Calculated properties

formula  symmetry  method  result
tetragonal MgTiNi2Sb2  No. 122  r2SCAN  rms displacement at 298 K (Mg, c) 0.083 Å; rms displacement at 298 K (Mg, perpendicular to c) 0.085 Å; rms displacement at 298 K (Ti, c) 0.068 Å; rms displacement at 298 K (Ti, perpendicular to c) 0.067 Å; rms displacement at 298 K (Ni, c) 0.071 Å; rms displacement at 298 K (Ni, perpendicular to c) 0.070 Å
hexagonal Mn3Sn  P63/mmc  r2SCAN  rms displacement at 298 K (Mn, c) 0.084 Å; rms displacement at 298 K (Mn, perpendicular to c) 0.090 Å; rms displacement at 298 K (Sn, c) 0.079 Å; rms displacement at 298 K (Sn, perpendicular to c) 0.078 Å
orthorhombic TlHgAsS3  No. 64  r2SCAN+rVV10  rms displacement at 298 K (Tl, a) 0.184 Å; rms displacement at 298 K (Tl, b) 0.155 Å; rms displacement at 298 K (Tl, c) 0.182 Å; rms displacement at 298 K (Hg, a) 0.175 Å; rms displacement at 298 K (Hg, b) 0.195 Å; rms displacement at 298 K (Hg, c) 0.151 Å
trigonal Sr3Ga3Ge2NbO14  No. 150  r2SCAN  rms displacement at 298 K (Nb, c) 0.064 Å; rms displacement at 298 K (Nb, perpendicular to c) 0.076 Å; rms displacement at 298 K (O, c) 0.090 Å; rms displacement at 298 K (O, perpendicular to c) 0.102 Å
monoclinic Na2LiY3Se6  No. 12  r2SCAN+rVV10  rms displacement at 298 K (Y, a) 0.086 Å; rms displacement at 298 K (Y, b) 0.086 Å; rms displacement at 298 K (Y, c) 0.103 Å; rms displacement at 298 K (Se, a) 0.093 Å; rms displacement at 298 K (Se, b) 0.093 Å; rms displacement at 298 K (Se, c) 0.096 Å
orthorhombic yttrium oxycarbonate (Y2O2(CO3))  No. 63  r2SCAN  rms displacement at 298 K (O, a) 0.101 Å; rms displacement at 298 K (O, b) 0.093 Å; rms displacement at 298 K (O, c) 0.075 Å
tetragonal Sr2ZnGe2O7  No. 113  r2SCAN  rms displacement at 298 K (Sr, c) 0.092 Å; rms displacement at 298 K (Sr, perpendicular to c) 0.102 Å; rms displacement at 298 K (Zn, c) 0.098 Å; rms displacement at 298 K (Zn, perpendicular to c) 0.083 Å; rms displacement at 298 K (Ge, c) 0.072 Å; rms displacement at 298 K (Ge, perpendicular to c) 0.079 Å
monoclinic Na2Er2O(BO3)2  No. 14  r2SCAN  rms displacement at 298 K (B, a) 0.072 Å; rms displacement at 298 K (B, b) 0.075 Å; rms displacement at 298 K (B, c) 0.075 Å; rms displacement at 298 K (O, a) 0.081 Å; rms displacement at 298 K (O, b) 0.093 Å; rms displacement at 298 K (O, c) 0.088 Å